crystal & method & remark & result \\
\hline
Pnna SnWO4(100) on I-42m Zr3GeO8(101) & r2SCAN+rVV10 with HSE06 band edges & - & band offset VBM(SnWO$_4$) − VBM(Zr$_3$GeO$_8$) 2.11 eV; band offset CBM(SnWO$_4$) − CBM(Zr$_3$GeO$_8$) -1.83 eV \\
TiN(001) bonded to lithiophosphate-type Li$_3$PO$_4$(010) & r2SCAN+rVV10 with HSE06 band edges & - & electron injection barrier 2.60 eV \\
a-Al$_2$O$_3$ covered by crystalline WC & r2SCAN with HSE06 band edges & a learned potential made the glass; doubtful & hole injection barrier 4.143 eV \\
Pt(001) bonded to B-type pentoxide-type Nb$_2$O$_5$(111) & r2SCAN+rVV10 & this method failed a lab check: a work of adhesion's change between two substrates & ideal work of separation (W$_{sep}$) 1.07 J m⁻²; metal–substrate work of adhesion W$_a$ (not exceeding 2σ_metal) 1.07 J m⁻²; contact angle 125 degrees \\
AlN(0001) with a ScNiSi overlayer & r²SCAN & - & interface energy E$_{int}$ 1.85 J m⁻² \\
AlInP$_2$(112) [P$\bar{4}$m2] [zincblende (110)]/SnO$_2$(100) [P4$_2$/mnm] heterojunction & r2SCAN+rVV10 with HSE06 band edges & - & band offset VBM(AlInP$_2$) − VBM(SnO$_2$) 2.88 eV; band offset CBM(AlInP$_2$) − CBM(SnO$_2$) 2.21 eV \\
1L-MoSTe/1L-MoSSe & r2SCAN+rVV10 with HSE06 band edges & this method failed a lab check: barrier for holes & band offset VBM(MoSSe) − VBM(MoSTe) -0.780 eV \\
ZnTe(001) with a Ru overlayer & r²SCAN & - & interface energy E$_{int}$ 1.70 J m⁻² \\
R-3m PtCoO2(0001) on Pmn21 Cu2HgSiS4(010) & r2SCAN+rVV10 & - & shortest film–substrate distance 2.24 Å; interface dipole potential step ΔV 0.20 eV \\
I4/mcm CuAl2(101) on P42/mcm AgTaF6(001) & r2SCAN+rVV10 with HSE06 band edges & this method failed a lab check: a barrier's change between two metals on one substrate & electron injection barrier 0.92 eV; hole injection barrier 4.28 eV \\
a-Al$_2$O$_3$ covered by crystalline Ti$_3$AlC$_4$ & r²SCAN & a learned potential made the glass & work function Φ of the detached electrode 4.337 eV; unrelaxed work of adhesion 3.052 J m⁻² \\
I4/mmm NbGa3(101) on Pm-3m LaSn3(100) & r2SCAN+rVV10 & - & separation work 2.24 J m⁻²; shortest film–substrate distance 2.65 Å; Φ(NbGa$_3$) − Φ(LaSn$_3$) 0.02 eV \\